Compound & Space group & Theory & Energy of formation [eV per atom] \\
\hline
Cd(OH)F & Pnma & HSE06+D3 & -1.57 \\
Mg₃Be₄Te₇ & P2₁ & r2SCAN & -0.68 \\
CuBeGaSe₃ & P2₁ & r2SCAN+rVV10 & -0.66 \\
Cu2SiSe3 & Cc & r2SCAN+rVV10 & -0.34 \\